DFT results

When monoclinic SnC₂O₄ (C2/c) ((001) in-plane biaxial strain of -1.5%) is calculated with r2SCAN+rVV10 (remark: doubtful), the mean electron mass is 5.09 m_e.
When rhombohedral CuSbSeTe (R3̄m) is calculated with r2SCAN+D3(BJ), the mean electron mass is 0.13 m_e.
We ran TASK on cubic MgZn₃Se₄ (P4̄3m) (in the unit cell of MgZn₃Po₄) and found that its mean electron mass is 0.18 m_e.
When tetragonal Pb₄CdS₃Se₂ (I4/mmm) is calculated with TASK, the mean electron mass is 0.25 m_e.